BEEF-vdW on rev-vdW-DF2 geometries gives an ordered monolayer of the carboxylic acid C7HF5O2 (R-COOH → RCOO* + ½ H2, R = pentafluorophenyl) on bare Ir(111) surface (surface density 3.93 molecules per nm², 2 in each cell) (remark: not checked against measurements) a work function of the uncoated surface of 5.71 eV.